Computed values

DFT-r2SCAN run on orthorhombic W4Re4Si16H in Pmm2, no spin finished: cell volume per atom = 13 A^3/atom
DFT-r2SCAN run on Cu13Ta4Nb8O36 in C2/m finished: cell volume per atom = 14 A^3/atom
DFT-r2SCAN run on Li2CaRuSi in P4/nmm finished: cell volume per atom = 21 A^3/atom
DFT-HSE06 run on trigonal Ba3TiO5 in P3_121 finished: cell volume per atom = 18 A^3/atom